{"formula": "hexagonal-diamond Ge(11-20) slab", "sg": "P6_3/mmc, No. 194", "case": "4.0 Å film, hydrogen-capped", "xc": "PW91", "CBM depth below vacuum [eV]": 2.63}
{"formula": "PtNiAl2", "sg": "I4/mmm, No. 139", "case": "neutral nickel on the aluminum site (Ni_Al) (site 2 of 2), 32-atom cell", "xc": "DFT (r2SCAN)", "average DOS within approximately ±0.4 eV of the Fermi level [states/eV per atom]": 0.447}
{"formula": "MoSi2C3", "sg": "P3m1", "case": "neutral C vacancy (site 2 of 6), 48-atom cell", "xc": "revPBE", "average DOS within approximately ±0.4 eV of the Fermi level [states/eV per atom]": 0.291}
{"formula": "Ag5HgSn2", "sg": "Pm", "case": "Pb substituting for Ag (site 5 of 5), 20% Pb", "xc": "BLYP", "remark": "doubtful: it relaxed to a cell whose proportions differ from the given one's by over 8%", "average DOS within approximately ±0.4 eV of the Fermi level [states/eV per atom]": 0.435}
{"formula": "ordered Sn0.5Si0.25Ge0.25O2", "sg": "Imm2, No. 44", "xc": "PBE+D3(BJ)", "volume [Å³/atom]": 10.7}
{"formula": "BeGeAs2(11-20) slab", "sg": "R3m, No. 160", "case": "3.8 Å film", "xc": "rev-vdW-DF2", "ionization potential [eV]": 5.45}
{"formula": "InSb", "case": "(10-10) film, about 12 Å thick, with As for the outermost Sb", "xc": "DFT (PBEsol)", "average distance from each atom to its closest neighbor [angstrom]": 2.714, "thickness between the outermost atoms [angstrom]": 9.332, "nearest-neighbor distance between a substituted site and the rest of the film [angstrom]": 2.564}
{"formula": "TiCoSi(010) slab", "sg": "Pnma, No. 62", "case": "7.3 Å film", "xc": "DFT (PBE)", "vacuum work function [eV]": 4.49}